Computed values

[GGA-PBEsol] Al₄Ba₂Ga₃InSr₂ (space group I4mm): lowest optical phonon at the zone centre (negative if imaginary) = 64.26 cm⁻¹
[HSE06 hybrid DFT] IrPdTi₄ (space group P4/mmm): lowest optical phonon at the zone centre (negative if imaginary) = 93.39 cm⁻¹
[GGA-PBEsol] cinnabar-type HgSe: lowest optical phonon at the zone centre (negative if imaginary) = 26.40 cm⁻¹
[r2SCAN meta-GGA] La4Au3Li (space group P4/mmm): lowest optical phonon at the zone centre (negative if imaginary) = 24.20 cm⁻¹
[PET-OMat-S (machine-learned potential)] CsKP₂Zn₂ (space group P3̄m1): lowest optical phonon at the zone centre (negative if imaginary) = 44.16 cm⁻¹
[PET-MAD-S 1.6 (machine-learned potential)] SrLa2Hg3 (space group P4/mmm), +3% shear strain between [100] and [001]: lowest optical phonon at the zone centre (negative if imaginary) = 38.11 cm⁻¹
[PET-OMAD-S+D3(BJ) (machine-learned potential)] H₂O₄S (space group C2/c), 6 GPa: lowest optical phonon at the zone centre (negative if imaginary) = 66.32 cm⁻¹
[r2SCAN meta-GGA] BaBeO₄Si (space group Cm): lowest optical phonon at the zone centre (negative if imaginary) = 59.52 cm⁻¹, mean electronic relative permittivity = 2.824, long-wavelength refractive index (mean over directions) = 1.680
[rVV10] Ga₃InSTe₃ (space group P3m1), 0.5 GPa: lowest optical phonon at the zone centre (negative if imaginary) = 19.11 cm⁻¹
[r2SCAN meta-GGA] K2HfH6 (space group P-62m), +1.5% biaxial strain in the (0001) plane, other dimensions held: lowest optical phonon at the zone centre (negative if imaginary) = 81.56 cm⁻¹, mean electronic relative permittivity = 3.488, long-wavelength refractive index (mean over directions) = 1.867, birefringence (extraordinary less ordinary index) = 0.178
[HSE06 hybrid DFT] Au₃BiInSn (space group R3): lowest optical phonon at the zone centre (negative if imaginary) = 29.92 cm⁻¹
[r2SCAN+D3(BJ)] F₆LiV (space group C2/m), +2.4% axial strain in the [001] direction: lowest optical phonon at the zone centre (negative if imaginary) = -38.87 cm⁻¹, mean electronic relative permittivity = 2.446, long-wavelength refractive index (mean over directions) = 1.564